* indium monoantimonide-I(100) slab: r²SCAN surface formation energy 0.57 J m-2
* Ga2MgSiN4 (Pmn2_1): G0W0 with spin-orbit coupling calculated bandgap 4.92 eV
* spiroffite-type Co2Te3O8: r2SCAN+U altermagnetic (AM) stabilisation energy ΔE = min(E_non-AM) − min(E_AM) -4.9 meV per magnetic atom
* NiYC (P4_2/mmc): derived from the RPA on formation and cohesion (on r2SCAN's orbitals) heat released on formation per unit weight in the random phase approximation 0.845 kJ/g